GFN1-xTB (tight binding) gives TiS3 (space group P21/m) (-0.75% biaxial strain in the (001) plane) a me* of 0.49 mₑ. bond-order (force field) gives zinc-blende cadmium selenide (-1% uniaxial strain along [110]) a strain-induced change in total energy of 0.632 meV per atom and a uniaxial normal stress (compression negative) of -0.626 GPa. SevenNet-l3i5 (machine-learned potential) gives Na2Sb2O3S3 (space group R3) a lowest zone-center optical phonon frequency (negative if imaginary) of -286.0 cm^-1. r2SCAN gives Fe2Co4InSi (space group R-3m) (remark: doubtful) an average DOS within approximately ±0.2 eV of the Fermi level of 0.187 states/eV per atom and a near-EF spin polarization of 69.71 %.